DFT results

Q: What does r2SCAN meta-GGA give for BaLa<sub>2</sub>ZnO<sub>5</sub> [I4/mcm]?
A: The electronic permittivity is 4.45, the lowest optical vibration at Γ is 66 cm⁻¹ and the highest vibration at Γ, with the longitudinal shift is 626 cm⁻¹.